DFT results

Crystal & Space group & Case & Functional & IP [eV] \\
\hline
rutile MgF2 & P42/mnm & (110) surface, ending in F over Mg2F2, from the bulk band edges & hybrid DFT (HSE06) & 11.4 \\
Ba$_3$NF$_3$ & P2$_1$/m & (10$\bar{1}$)-oriented surface, F termination above F and Ba, from the bulk band edges & hybrid DFT (HSE06) & 3.1 \\
thortveitite-type Y$_2$Si$_2$O$_7$ & - & (010)-oriented surface, Y termination above 2 O, from the bulk band edges & hybrid DFT (HSE06) & 6.3 \\
AgCuIn2Te2Se2 & C2 & (110) surface, ending in Te over In, from the bulk band edges & r2SCAN+rVV10 & 5.1 \\
MgSeO$_3$·2H$_2$O & P2$_1$/c & (011)-oriented surface, OH (out of O$_2$H) termination above 2 H, O (out of O$_2$H) and O, from the bulk band edges & hybrid DFT (HSE06) & 7.2 \\
MgS & R3m & (11-20) surface, ending in MgS over MgS, from the bulk band edges & DFT (r2SCAN) & 6.8 \\
Cu$_3$PSe$_4$ & I$\bar{4}$2m & (110)-oriented surface, Se termination above 2 Cu, from the bulk band edges & hybrid DFT (HSE06) & 6.1 \\
Pd$_3$As$_2$O$_8$ & P$\bar{1}$ & (001)-oriented surface, O termination above PdO, from the bulk band edges & hybrid DFT (HSE06) & 6.7 \\
ordered Ge$_{0.3125}$Si$_{0.6875}$ & P1 & (001)-oriented surface, half a layer of Ge termination above Si, Ge and Si, from the bulk band edges & hybrid DFT (HSE06) & 5.1 \\
HgCu$_2$SiTe$_2$Se$_2$ & C2 & (110)-oriented surface, half a layer of Hg termination above Te, from the bulk band edges & hybrid DFT (HSE06) & 5.0 \\
Ni$_2$Ge$_3$O$_8$ & C2/m & (100)-oriented surface, Ni termination above 2 O, from the bulk band edges & hybrid DFT (HSE06) & 6.5 \\
Li2Mn(SO4)2 & P21/c & (100) surface, ending in O (out of SO) over S (out of SO) and O, from the bulk band edges & hybrid DFT (HSE06) & 9.7 \\
TiCuF$_6$ & P$\bar{1}$ & (001)-oriented surface, half a layer of Cu termination above 3 F, from the bulk band edges & DFT (r2SCAN) & 8.3 \\
Ag$_2$BaGeS$_4$ & I$\bar{4}$2m & (001)-oriented surface, half a layer of Ag termination above 2 S, from the bulk band edges & hybrid DFT (HSE06) & 5.4 \\
Zn$_2$SiO$_4$-III & Pnma & (011)-oriented surface, O termination above Zn, O and ZnO, from the bulk band edges & hybrid DFT (HSE06) & 8.4 \\
alpha-cristobalite GeO$_2$ & - & (101)-oriented surface, O termination above O and Ge, from the bulk band edges & hybrid DFT (HSE06) & 9.7 \\